First-principles data

Compound  Symmetry  Theory  Electric field gradient Vzz at Si [×10²¹ V/m²]  ηQ(Si)
Li2FeSiO4 (lithium iron orthosilicate)  Pmn21, #31  r²SCAN+U  0.28  0.70